Pb5SnS5Se (Pm, no. 6) by HSE06 hybrid DFT (remark: doubtful: the cell may not be fully relaxed) → calculated band gap 0.48 eV
Ti3Pd5 (P4/mmm), at 5 GPa by r2SCAN meta-GGA → calculated band gap 0.00 eV
Hg7S2Te5 (R3m, no. 160), at 1.5 GPa by BEEF-vdW → calculated band gap 0.00 eV
Ni7GaAs2 (I4/mmm), +2% biaxial strain in the (001) plane by mBEEF → calculated band gap 0.00 eV
ordered InGa0.5Al0.5O3 (Cm, no. 8), -0.5% biaxial strain in the (010) plane by r2SCAN meta-GGA → calculated band gap 2.49 eV
FeCo2Ni9 (P4/mmm), at 4 GPa by HSE06 hybrid DFT → calculated band gap 0.00 eV
MoTiSe4 (Cmmm) by HSE06 hybrid DFT → calculated band gap 0.00 eV
delafossite LaCuO2 (R-3m, no. 166), +1.6% biaxial strain in the (10-10) plane, other dimensions held by r2SCAN meta-GGA → calculated band gap 2.78 eV
Ca2LaBiO6 (C2/m, no. 12) by HSE06 hybrid DFT → calculated band gap 3.02 eV
InTlF6 (R-3, no. 148) by HSE06 hybrid DFT → calculated band gap 4.68 eV
ordered AlP0.2Sb0.8 (I-4, no. 82), at 4.5 GPa by SCAN → calculated band gap 1.30 eV
RbSc5Te4Se4 (Cm), +3.6% biaxial strain in the (001) plane, other dimensions held by DFT-LDA → calculated band gap 0.69 eV